PBE run on Ti4Si3Ge (Fmmm) finished: density of states within about 0.2 eV of the Fermi level = 0.607 states/eV per atom
r2SCAN run on NiTiSi4 (R-3m, No. 166), uniaxially strained by +1% along [11-20] finished: density of states within about 0.2 eV of the Fermi level = 0.314 states/eV per atom